First-principles data

Formula & Space group & Theory & Refractive index at 589 nm (at 28° from a) & Refractive index at 589 nm (along b) & Refractive index at 589 nm (at 28° from c) \\
\hline
C$_{12}$H$_8$Br$_2$GeN$_2$ & No. 15 & r²SCAN+rVV10 shifted to the HSE06 gap & 2.05 & 2.17 & 2.41 \\